VAu3 (I4/mmm) | r2SCAN (remark: not the ground state) | mean atomic volume 17 Å³ per atom